Calculated properties

r2SCAN with HSE06's shift run on amorphous Si0.65B0.35O0.562N0.842 (remark: a learned potential made the glass) finished: calculated Tauc-plot optical bandgap = 4.58 eV, refractive index at 633 nm = 1.800
r2SCAN with HSE06's shift run on amorphous Ge11Se89 (remark: a learned potential made the glass; this method failed a lab check: Tauc gap, between like materials) finished: calculated Tauc-plot optical bandgap = 1.61 eV